r2SCAN predicts that triclinic Tl3RbSi2Se6 (P1) has an energy of formation of -0.72 eV/atom.
LDA gives monoclinic SnHfZn2O6 (P21/c) (remark: doubtful: it includes the strain energy of another functional's geometry) an energy of formation of -2.41 eV/atom.
LDA predicts that orthorhombic AlV (Cmcm) (remark: doubtful: it includes the strain energy of another functional's geometry) has an energy of formation of -0.10 eV/atom.
r2SCAN predicts that rhombohedral SnRb4P2 (R-3m) has an energy of formation of -0.22 eV/atom.
optB88-vdW predicts that orthorhombic IrSbTe (Pca21) (remark: doubtful: it includes the strain energy of another functional's geometry) has an energy of formation of -0.22 eV/atom.
LAK gives trigonal GaLi2O2F (P-3m1) an energy of formation of -2.60 eV/atom.
BLYP predicts that NiPtBr6 (R-3) (remark: not the ground state) has an energy of formation of -0.33 eV/atom.
r2SCAN gives tetragonal CuIr2Hf (P4/mmm) an energy of formation of -0.64 eV/atom.
HSE06 predicts that monoclinic MoVTaP3 (Cm) (remark: doubtful: it includes the strain energy of another functional's geometry) has an energy of formation of -0.89 eV/atom.
PET-OMat-S (machine-learned potential) gives hexagonal Al9Ni2Sr (P6/mmm) an energy of formation of -0.37 eV/atom.
optB88-vdW predicts that monoclinic AlCsSe2 (C2/c) (remark: doubtful: it includes the strain energy of another functional's geometry) has an energy of formation of -1.28 eV/atom.
MS2 predicts that triclinic InScCs2I4Br2 (P-1) (remark: doubtful: it includes the strain energy of another functional's geometry) has an energy of formation of -1.51 eV/atom.
PBEsol predicts that orthorhombic Au3Fe (Pmmn) has an energy of formation of 0.13 eV/atom.
LDA predicts that cubic Ag5Sc (F-43m) has an energy of formation of -0.08 eV/atom.
MACE-MPA-0 (machine-learned potential) predicts that cubic V2ZnN4 (Fd-3m) has an energy of formation of -0.50 eV/atom.
LDA predicts that trigonal PtHf3Se8 (P-3m1) (remark: doubtful: it includes the strain energy of another functional's geometry) has an energy of formation of -1.08 eV/atom.